Simulation summary

PBE run on rock-salt OZn finished: E − E_WZ = 144.8 meV per atom